Simulation summary

SrTe in P63/mmc, (10-10) surface, 4.0 Å film
functional: G0W0+BSE
Eb^exc of the direct-exciton ground state: 1.120 eV
optical gap (lowest bright exciton): 3.162 eV

(11-20)-oriented Co3Ag surface in No. 187, 3.9 Å thick layer
functional: DFT-PBEsol
surface energy per unit area: 2.1 J/m2

RaCrS2, (001) film, about 9 Å thick (on the ordered crystal's own axes), with Te for the outermost S
functional: HSEsol
largest on-site spin moment: 3.505 μ_B

RaB2SnO6 in R-3, S substituting for O, 1 in 18
functional: AM05
computed largest energy gap near the Fermi level: 3.176 eV
computed energy separation between the highest filled and lowest empty states: 3.176 eV

TaW2Mo3 in P4/mmm, V substituting for Ta, 1 in 4
functional: r2SCAN+SOC
density of states within about 0.4 eV of the Fermi energy: 0.457 states/eV per atom

Y8P3S4 in No. 12, neutral missing Y atom (next to 3 P and 3 S), cell size N_atoms = 30
functional: DFT (r2SCAN)
density of states within about 0.4 eV of the Fermi energy: 0.334 states/eV per atom

Mg3Zn2 in Immm, (100) surface, 4.4 Å film
functional: hybrid DFT (HSE06)
E_vac − EF: 3.6 eV

Cr5Al in P4/mmm
functional: DFT-PBEsol
remark: doubtful
aggregate shear-wave velocity VS: 4.247 km/s
ΘD (elastic): 613.6 K

Ca3ZnO in No. 166
functional: DFT (r2SCAN)
a: 6.792 Å
c-axis length: 8.320 Å

(110)-oriented Co2Cu5 surface in No. 139, 8.8 Å thick layer
functional: vdW-DF-cx
E_vac − EF: 4.4 eV

CaMoSiO5 in No. 15, neutral missing Ca atom, cell size N_atoms = 32
functional: DFT (r2SCAN)
remark: doubtful
net spin magnetic moment per cell: 6 μ_B

Co2NiGa3 in No. 164
functional: DFT-PBEsol
minimum optical phonon frequency ω_min at the Γ point (imaginary modes negative): 67.30 cm⁻¹

NiAuSnSb, (11-20) film, about 10 Å thick (on the ordered crystal's own axes), with Pb for the outermost Sn
functional: DFT (r2SCAN)
density of states within about 0.2 eV of the Fermi energy: 0.502 states/eV per atom

(100)-oriented NiCu2Al surface in No. 139, 3.5 Å thick layer
functional: AM05
remark: doubtful: it includes the strain energy of another functional's geometry
surface energy per unit area: 2.3 J/m2

Pt3Pd5 in No. 166, Pd-site Ni (site 3 of 3), sublattice concentration 1/20
functional: MACE-MPA-0 (machine-learned potential)
energy of substitution: 0.0 eV

(001)-oriented ZrAuAl2 surface in No. 63, 13.4 Å thick layer
functional: hybrid DFT (HSE06)
E_vac − EF: 4.3 eV

LaIr2PdAl4 in No. 166
functional: DFT-PBEsol
remark: without LO-TO splitting
highest-frequency Γ mode without LO–TO splitting: 342 cm⁻¹

AuAlS2 in C2/m
functional: hybrid DFT (HSE06)
computed bandgap energy: 2.5 eV

Ti4Mn4Co4Sn3Ge in No. 215
functional: DFT (r2SCAN)
enthalpy of formation: -0.2 eV atom⁻¹

Cr3Si-type Nb3Pt, Pt-site Cr, sublattice concentration 1/8
functional: DFT (r2SCAN)
energy of substitution: 1.7 eV

(311)-oriented L12 FePd3 surface, 6.9 Å thick layer
functional: TM
remark: doubtful: it includes the strain energy of another functional's geometry
surface energy per unit area: 2.3 J/m2

Ta4Al2CN in No. 164, N-site S, sublattice concentration 1/4
functional: DFT-PBEsol
energy of substitution: 2.8 eV

(11-20)-oriented HgP2 surface in No. 194, 4.9 Å thick layer
functional: hybrid DFT (HSE06)
computed min. direct gap: 1.431 eV

ZrPtGe in Pnma, (001) surface, 15.3 Å film
functional: hybrid DFT (HSE06)
remark: doubtful: it includes the strain energy of another functional's geometry
surface energy per unit area: 2.4 J/m2

Ba3AuAg3 in No. 12
functional: optB88-vdW
density of states within about 0.4 eV of the Fermi energy: 0.589 states/eV per atom

(101)-oriented Ti5Ru4Cu surface in No. 83, 11.1 Å thick layer
functional: hybrid DFT (HSE06)
computed bandgap energy: 0.0 eV

TiTaMo2 in No. 99
functional: DFT-PBEsol
enthalpy of formation: -0.1 eV atom⁻¹

TiPtSi in No. 62, neutral missing Pt atom, cell size N_atoms = 24
functional: hybrid DFT (HSE06)
computed energy separation between the highest filled and lowest empty states: 0.061 eV

MgAg2Cu in No. 119, neutral missing Mg atom, 36-atom supercell, referenced to the pure elements
functional: PET-MAD-S 1.6 (machine-learned potential)
ΔEf: 1.6 eV

(001)-oriented TaNbGe surface in No. 62, 8.4 Å thick layer
functional: r2SCAN+SOC
E_vac − EF: 4.3 eV

(100)-oriented BaCoTe2O8 surface in No. 12, 8.4 Å thick layer
functional: DFT-PBEsol
EA: 5.0 eV

Nb2Co3Sn, (10-10) surface slab, film thickness ~9 Å, plane indexed on the ordered lattice, Rh replacing the outermost Co atoms
functional: DFT (r2SCAN)
density of states within about 0.2 eV of the Fermi energy: 1.149 states/eV per atom